Calculated properties

Formula	Space group	Method	Result
Ca3 O14 Si4 V2	C2/c, monoclinic	r²SCAN+U	electrons per atom (filled shells, V 3d) 3.1; band centre from the valence band top (filled shells, V 3d) -2.27 eV; electrons per atom (filled shells, Si 3p) 0.9; band centre from the valence band top (filled shells, Si 3p) -6.93 eV; electrons per atom (filled shells, O 2p) 5.2; band centre from the valence band top (filled shells, O 2p) -4.97 eV
O5 Pb1 Ti2	Pmmn, orthorhombic	r2SCAN	electrons per atom (filled shells, Pb 6s) 1.9; band centre from the valence band top (filled shells, Pb 6s) -5.11 eV; electrons per atom (filled shells, Pb 6p) 0.8; band centre from the valence band top (filled shells, Pb 6p) -3.36 eV; electrons per atom (filled shells, Ti 3d) 2.0; band centre from the valence band top (filled shells, Ti 3d) -3.22 eV
Al4 Co3	R-3m, rhombohedral	r2SCAN	electrons per atom (filled shells, Co 3d) 8.1; band centre from the Fermi level (filled shells, Co 3d) -1.62 eV; electrons per atom (filled shells, Al 3p) 2.2; band centre from the Fermi level (filled shells, Al 3p) -3.76 eV
ordered RuTe$_{0.5}$Se$_{1.5}$	Pm, monoclinic	r²SCAN+rVV10	electrons per atom (filled shells, Ru 4d) 7.0; band centre from the Fermi level (filled shells, Ru 4d) -3.35 eV; electrons per atom (filled shells, Te 5s) 1.8; band centre from the Fermi level (filled shells, Te 5s) -12.07 eV; electrons per atom (filled shells, Te 5p) 4.0; band centre from the Fermi level (filled shells, Te 5p) -3.78 eV
AuAsSe	P1	r2SCAN	electrons per atom (filled shells, Au 5d) 9.6; band centre from the Fermi level (filled shells, Au 5d) -4.55 eV; electrons per atom (filled shells, As 4s) 1.8; band centre from the Fermi level (filled shells, As 4s) -10.90 eV; electrons per atom (filled shells, As 4p) 3.3; band centre from the Fermi level (filled shells, As 4p) -3.89 eV
In1 Na1 Se1 Te1	Cc, monoclinic	r²SCAN+rVV10	electrons per atom (filled shells, In 5s) 1.0; band centre from the valence band top (filled shells, In 5s) -5.65 eV; electrons per atom (filled shells, In 5p) 1.7; electrons per atom (filled shells, Te 5s) 1.7; band centre from the valence band top (filled shells, Te 5s) -10.18 eV; electrons per atom (filled shells, Te 5p) 4.6
3R-MoS2	R3m	r²SCAN+rVV10	electrons per atom (filled shells, Mo 4d) 5.1; band centre from the valence band top (filled shells, Mo 4d) -3.73 eV; electrons per atom (filled shells, S 3p) 4.3; band centre from the valence band top (filled shells, S 3p) -3.97 eV
As2 La1 Pd2 Y1	P-3m1, trigonal	r2SCAN	electrons per atom (filled shells, La 5d) 2.0; band centre from the Fermi level (filled shells, La 5d) -3.26 eV; electrons per atom (filled shells, La 4f) 0.2; band centre from the Fermi level (filled shells, La 4f) -2.33 eV; electrons per atom (filled shells, Y 4d) 1.9; band centre from the Fermi level (filled shells, Y 4d) -3.37 eV
Y4NiPt3	Pm	r2SCAN	electrons per atom (filled shells, Y 4d) 2.0; band centre from the Fermi level (filled shells, Y 4d) -2.53 eV; electrons per atom (filled shells, Ni 3d) 8.9; band centre from the Fermi level (filled shells, Ni 3d) -1.47 eV; electrons per atom (filled shells, Pt 5d) 9.0; band centre from the Fermi level (filled shells, Pt 5d) -3.55 eV
Cl3 H1 I4 K8	R-3m, rhombohedral	r²SCAN+rVV10	electrons per atom (filled shells, Cl 3p) 5.8; band centre from the valence band top (filled shells, Cl 3p) -2.49 eV
C2 Cl4 N3 P1	Cmcm, orthorhombic	r²SCAN+rVV10	electrons per atom (filled shells, Cl 3p) 5.1; band centre from the valence band top (filled shells, Cl 3p) -2.55 eV
Br2 Ce2 N1 S1	Pmc2$_{1}$, orthorhombic	r²SCAN+rVV10	electrons per atom (filled shells, Ce 5d) 1.5; band centre from the valence band top (filled shells, Ce 5d) -3.50 eV; electrons per atom (filled shells, Ce 4f) 1.1; band centre from the valence band top (filled shells, Ce 4f) -1.08 eV; electrons per atom (filled shells, N 2p) 3.8; band centre from the valence band top (filled shells, N 2p) -2.35 eV